Simulation summary

Calculations on the recoil ejection of Fe from the surface of bare Fe(100) (kick along the outward normal to the Fe atom, which has 9 Fe-Fe bonds to the surface and is outermost, 0.65 nm² cell at 0 K) with RPBE on r²SCAN geometries (remark: the same calculation in r2SCAN missed its lab check on differences between elements' cohesive energies) yield a single-point removal energy of neutral Fe with no geometry optimization of 4.69 eV.
Calculations on a C atom (in a molecule with no bond to the surface; bonded to 3 H and Si; one of 2 alike) of intact adsorbed SiMe2(OMe)2 on low-cristobalite SiO$_{2}$ (101) facet terminated by single silanols at 4.9/nm² (0.61 nm⁻² coverage) with r²SCAN+rVV10 yield a d_C-H of 1.09 Å, a d_C-Si of 1.84 Å and a height above the topmost non-hydrogen atom of the adsorbate-free surface of 2.6 Å.
Calculations on C on Si's site next to P on Si's site in 4H-SiC (space group P63mc) (4H polytype, charge 0, spin 1/2, on the quasi-cubic site of Si and the quasi-cubic site of Si, about C1 symmetry, nucleus: Si with 4 C at 1.88 to 1.89 Å, 2.67 Å from the atom with the most spin) with PBEsol on HSE06 geometries (remark: this charge is never the stable one) yield a spin-up minus spin-down electron count in the atom's Voronoi cell of 0.041 electrons.
With HSE06 ΔSCF on r²SCAN+rVV10 geometries, we obtain for a C atom (bonded to 3 H and Al; C-Al 1.99 Å) of intact adsorbed AlMe2Cl on hydroxylated m-ZrO$_{2}$(-111) slab with 4.5 bridge-bonded OH per nm² of surface (0.75 nm⁻² coverage) (remark: not checked against measurements; partly dissociated, with a bond stretched by over 18%; a bond of the surface opens) a shift in C 1s binding energy from that of C bonded to 3 H and Al in gas-phase dimethylaluminum chloride (DMAC) of -1.86 eV.